1. Ge2HgS2Te (P-3m1), at 1.5 GPa: AM05 atomic volume 21 Å^3/atom
2. Mg<sub>3</sub>Hg<sub>3</sub>Se<sub>4</sub>Te<sub>2</sub> (No. 156): PET-MAD-S 1.6 (machine-learned potential) atomic volume 30 Å^3/atom